First-principles data

| crystal | case | functional | remark | thermochemical reaction threshold ΔE(0 K) [eV] |
|---|---|---|---|---|
| gas-phase dissociative ionization e⁻ + InMe2(iPr-amd) → InMe2 + iPr-amd⁺ (rearranged) + 2 e⁻ | iPr-amd: N,N'-diisopropylacetamidinato | PBE0-D3(BJ)//ωB97X-D3(BJ) | not checked against measurements | 9.19 |
| gas-phase dissociative ionization e⁻ + NbF5(OMe2) → NbF4(OMe2)⁺ + F + 2 e⁻ | - | B2GP-PLYP-D3(BJ)//ωB97X-D3(BJ) | not checked against measurements | 12.36 |
| non-attaching electron-impact ion-pair formation SbCl₃(py) → SbCl₂(py)⁺ + Cl⁻ in the gas phase | py: pyridine | PBE0-D3(BJ)//ωB97X-D3(BJ) | not checked against measurements | 5.87 |
| gas-phase dissociative ionization e⁻ + YCp2Br → YCp2⁺ + Br + 2 e⁻ | - | B2GP-PLYP-D3(BJ)//ωB97X-D3(BJ) | not checked against measurements | 9.72 |
| gas-phase dissociative ionization e⁻ + Si(nBu)F3 → Si(nBu)F2⁺ + F + 2 e⁻ | - | CCSD(T)//ωB97X-D3(BJ) | not checked against measurements | 14.09 |
| gas-phase dissociative ionization e⁻ + SbCl2(OSiMe3) → SbCl2 + OSiMe3⁺ (rearranged) + 2 e⁻ | - | CCSD(T)//ωB97X-D3(BJ) | not checked against measurements | 10.01 |
| gas-phase dissociative ionization e⁻ + ScEt2(NH2) → ScEt2 + NH2⁺ + 2 e⁻ | - | B2GP-PLYP-D3(BJ)//ωB97X-D3(BJ) | not checked against measurements | 15.56 |
| gas-phase dissociative electron attachment e⁻ + YCp2H → YCp2 + H⁻ | - | B2GP-PLYP-D3(BJ)//ωB97X-D3(BJ) | not checked against measurements | 2.62 |